Simulation summary

Substitutional aluminum in bcc tantalum was studied in PBEsol (remark: this method missed its lab check), where its relaxation volume equals -1.8 Å³, its slope of the formation energy with tensile biaxial strain in the (110) plane equals 22 meV/% and its slope of the formation energy with tensile strain under uniaxial stress along [100] equals 6 meV/%.

The reaction RuCpEt(CO)2 → Ru(C5H5)(CO)2* + Et* (RuCpEt(CO)2 = dicarbonyl(cyclopentadienyl)(ethyl)ruthenium) on amorphous HfO2 with 6.7 OH/nm² (surface cell area 1.19 nm², p = 10 Pa) was studied in transition-state theory on optB88-vdW//r²SCAN+rVV10 (remark: r2SCAN+rVV10 missed its lab check on sticking probabilities; a lower path may exist; a structure isn't fully relaxed; one patch of a glass that a learned potential made; the saddle may be that of another motion; with estimated vibrations), where its log10 of the rate constant of the reaction from the adsorbed state in s⁻¹ (250 °C) equals -10.3.

Within r²SCAN-D4/SMD//B3LYP-D4 with no outer waters, the displacement of 3 H2O from [Hf(OH)2(H2O)6]²⁺(aq) by C5H8O2(aq) to form [Hf(C5H7O2)(OH)(H2O)4]²⁺(aq) (ligand, in any protonation state: acetylacetonate) (remark: not checked against measurements, and ωB97M-V/SMD's mean absolute error on binding constants is 8.1 log units) is found to have a log10 of the equilibrium constant at 25 °C of 10.3.

tetragonal (P42/nmc) ZrO2 with Be on 9.38% of the cation sites and compensating vacancies on 4.69% of the O sites (stress-free, one quasi-random Zr29Be3O61 cell) was studied in r²SCAN+rVV10 (remark: the tetragonal cell is distorted, and is tetragonal only on average), where its effective coordination number of Be equals 3.5, its mean bond length of Be equals 1.604 Å, its effective coordination number of Zr equals 6.5, its mean bond length of Zr equals 2.139 Å, its effective coordination number of O equals 3.1 and its mean bond length of O equals 2.068 Å.

Within a mean-field microkinetic model on rev-vdW-DF2 (worse than guessing on published processes), thermal atomic layer deposition of RhAl from RhH(PF3)4 followed by AlH(CH3)2 on the mixed Al/Rh-terminated RhAl(110) surface (doses: 10 Pa for 2 s then 100 Pa for 10 s, with 5 s purges) (remark: this model missed its lab check; growth from the precursor alone may be false; saturation is unsure, as dense layers rebuild the surface; no growth of RhAl, with solid C favoured; that may be false, as this functional puts deposition too far uphill) is found to have a net Al growth per cycle (100 °C) of 0.00 atoms/nm² and a net Rh growth per cycle (100 °C) of 0.00 atoms/nm².

Within rev-vdW-DF2, MoO2Cl2* → MoO2Cl* + Cl* on Mo(321) already carrying 10.8 × 10¹⁴ H adatoms/cm² (A = 1.11 nm²) (remark: this method missed its lab check on clean surfaces' barriers; a pose with a barely broken bond is lower; an adsorbed state may be short-lived; it may split as it lands; the layer rearranges into a higher form than its reference, and a lower one may exist) is found to have an activation barrier from the adsorbed reactant of 0.00 eV.

gaseous GaCl2(OSiH3) (name: dichloro(siloxo)gallium) was studied in ωB97M-V//ωB97X-D3(BJ), where its O 2p share of the orbital emptied by vertical ionization equals 49 %, its H 1s share of the orbital emptied by vertical ionization equals 35 %, its Si 3p share of the orbital emptied by vertical ionization equals 8 %, its Cl 3p share of the orbital emptied by vertical ionization equals 5 % and its root-mean-square radius of the orbital emptied by vertical ionization equals 1.8 Å.

Within PBEsol, a 4-atom Pt cluster on W(110) (unreacted with the surface) (remark: the same calculation in r2SCAN+rVV10 missed its lab check) is found to have an energy of the heaped or upright form less the flat-lying form of 2.22 eV.

Within r²SCAN+rVV10, the band of the bend of NH bonded to three Al (the 3rd highest in wavenumber of 3 such; 2 modes per cell) at the reacting site after the step N-H* + HfCl4 → N-HfCl3* + HCl on saturated AlN(10-10) with one Al–NH2 bond per topmost Al and one N–H bond per topmost N (simulation cell of 0.9 nm²) (remark: noisy force constants; the product may have lower forms) is found to have a harmonic wavenumber of the band's lowest mode of 923 cm-1, a harmonic wavenumber of the band's highest mode of 955 cm-1, a harmonic wavenumber (as seen by a field normal to the surface) of 940 cm-1 and a harmonic wavenumber (as seen by a field parallel to the surface) of 930 cm-1.

Within RPBE, Ni on Co's site in B20 CoSi in P213 (remark: not checked against measurements) is found to have a relaxation volume of 0.7 Å³, a slope of the formation energy with tensile biaxial strain in the (001) plane of -11 meV/% and a slope of the formation energy with tensile strain under uniaxial stress along [100] of -4 meV/%.

Within RPBE//rev-vdW-DF2, Al(C2H5)Br(ads) → Al(C2H5)(ads) + Br(ads) on Al-terminated Al3Ta(110) (remark: this method puts whole depositions too far uphill) is found to have a reaction energy (each species adsorbed separately) of 0.30 eV.

wurtzite GaN co-doped with Ca (8.33% of cation sites) and Hf (8.33% of cation sites) (zero external stress, random alloy modelled by one Ga40Ca4Hf4N48 SQS) was studied in LDA (remark: not checked against measurements), where its electromechanical coupling kt² equals 4.0 %.

Within harmonic transition-state theory on r²SCAN+rVV10//rev-vdW-DF2, CHCCHCHCHC* → CCHCHCHC* + CH* on Cu(111) (remark: the same calculation in rev-vdW-DF2 missed its lab check on barriers) is found to have a log10 of the forward rate constant in s⁻¹ (200 °C) of -6.1, a log10 of the forward rate constant in s⁻¹ (300 °C) of -2.8, a log10 of the forward rate constant in s⁻¹ (400 °C) of -0.4 and a log10 of the backward rate constant in s⁻¹ (300 °C, per site at unit coverages) of 7.8.

an isolated neutral Ca–Cu atom pair (spin-polarized (unrestricted), lowest state found) was studied in scalar-relativistic r²SCAN, where its net number of unpaired spins (1.1 Å apart) equals 1, its net number of unpaired spins (1.2 Å apart) equals 1, its net number of unpaired spins (1.3 Å apart) equals 1, its net number of unpaired spins (1.4 Å apart) equals 1, its net number of unpaired spins (1.5 Å apart) equals 1 and its net number of unpaired spins (1.6 Å apart) equals 1.

Within PBEsol on r²SCAN+rVV10 geometries, beryllium- and antimony-doped TiO2 anatase (1 Be and 2 Sb in place of titanium in 8 formula units) (minimum-energy configuration among those examined, symmetry P1, at zero applied stress, ideal anatase axes ordered a ≤ b) (remark: not checked against measurements) is found to have a mean Born effective charge of Be along a of 1.96 e, a mean Born effective charge of Be along b of 2.38 e, a mean Born effective charge of Be along c of 2.23 e, a mean Born effective charge of O along a of -2.54 e, a mean Born effective charge of O along b of -2.59 e and a mean Born effective charge of O along c of -2.34 e.

An O atom (bonded to 3 In and 1 Zn at 2.03 to 2.33 Å) in In-Ga-Zn oxide (amorphous, 1:1:2 metal atomic ratio) (sample 4, generated by quenching, no defect introduced) was studied in r²SCAN with semicore states (remark: such values missed their lab check; a learned potential made the glass), where its quadrupole coupling C_Q of ¹⁷O equals -3.40 MHz.